* reaction IrCp(CO)2* → Ir(cyclo[CCHCHCHCH])(CO)2* + H* on Ir(111) precovered with 7.4 O per nm², supercell area of 1.61 nm²: RPBE//rev-vdW-DF2 (remark: the barrier may be far too high, as the path may not begin at the reactant's lowest pose) activation barrier from the adsorbed reactant 2.06 eV, energy of the transition state relative to the gas-phase reactant 1.80 eV
* reaction chd* → cyclo[CH2CHCHCHCHCH]* + H* on Ru(0001) precovered with 1.9 chd per nm², 1.59 nm² cell, chd: 1,3-cyclohexadiene: RPBE//rev-vdW-DF2 (remark: the reactant is unbound in this method, so this means little) activation barrier from the adsorbed reactant 0.16 eV